Calculated properties

We ran r2SCAN on Cr$_{2}$Co$_{3}$Ir$_{3}$ (space group P$\bar{6}$m2) and found that its D(E$_{F}$) with spin-orbit interaction is 0.70 per eV per atom and its atomisation energy per atom including spin-orbit effects is 5.09 eV atom⁻¹.